{"compound": "Zr2Co2Sn", "space_group": "No. 127", "system": "(100) surface plane, 10.6 Å thick film", "method": "r²SCAN+rVV10", "surface energy σ [J/m^2]": 2.1}